When V_O with 2 N substituting for 2 adjacent O, near the amorphous HfO2/amorphous In2O3 interface (2.0 angstroms inside the HfO2 (amorphous) from interface 1) is calculated with r2SCAN (remark: one site in one model; a metastable level in HSE06; the defect moves or rebonds away from this site; a nearby site is lower; a lower state of another sort isn't counted; includes a wider rearrangement of the stack; an unsure charge correction; the same calculation in HSE06 missed its lab check), the defect level (+6/+5) above E_V of a-In2O3 is 0.96 eV.